Compound & Symmetry & System & Theory & Remark & Result \\
\hline
cobalt (Co) & P6$_{3}$/mmc & cleavage fracture on a (0001) plane decorated with Ta_Co substitutional defects, 4.78 Ta per nm² or 1 per 4 primitive cells of the plane, neutral cell, cut between atomic planes 1.98 Å apart, with Ta on the relaxed surface after cleaving & PBEsol & - & net Bader charge of tantalum 0.94 e; closest Ta-Co contact 2.467 angstrom; height h_Ta above the highest host surface atom 0.22 angstrom; magnetic moment on the Ta atom 0.49 μB \\
one Ta atom on free-standing monolayer 1H-MoSe2 with a vacancy of one Mo and three of its Se neighbours (cut from the upper face) & - & where it lands from below & r²SCAN+rVV10 & - & Ta Bader charge 1.23 e; Hirshfeld magnetic moment of Ta 0.10 μB; total magnetic moment 1 μB; shortest Ta–Se distance d$_{min}$ 2.48 angstrom; shortest Ta–Mo distance d$_{min}$ 3.00 angstrom \\
added Ta atom in organosilicate glass (SiCOH), methyl-to-silicon ratio 2:3 & - & charge 0, mean over cells' lowest sites & r2SCAN & the glass is a bond-switching model & Ta Bader charge 2.02 e; total magnetic moment 1 μB \\
uncovered, distorted (100) face of TaN in its cubic phase & - & surface Ta atom (bonded to 5 N, and to N of the adsorbate; level with the adsorbate-free surface's top heavy atom) beside adsorbed atomic N, coverage 0.65 per nm² & r²SCAN on r²SCAN+rVV10 geometries & the thin slab distorts; the surface is metastable, as it has a lower form; a bond of the surface opens & ground-state partial charge on Ta from Bader analysis 2.13 e; q$_{Bader}$(Ta) with the core hole (hole charge included) 1.81 e \\